First-principles data

At the LAK on r2SCAN geometries level, an In atom (bonded to 5 O; 3.71 Å from the defect) at an O vacancy (charge 0; the missing O was bonded to 2 In and 2 Zn; nearest metals In at 1.4 Å, Zn at 2.0 Å, Zn at 2.0 Å, Zn at 3.3 Å and Ga at 3.3 Å) in amorphous InGaZnO4 (cooled at 270 K/ps) (remark: such values missed their lab check, which had only other elements; a learned potential made the glass; the structure isn't a minimum in HSE06; includes a lasting rearrangement of the glass) shows an indium-115 quadrupolar coupling C_Q of -240 MHz.